| compound | symmetry | method | result |
|---|---|---|---|
| In5Sn | C2 | MACE-MPA-0 (machine-learned potential) | lowest optical phonon at the zone centre (negative if imaginary) 20.12 cm⁻¹ |
| PbGe2Br6 | C2/m | rVV10 | calculated smallest direct gap 2.058 eV |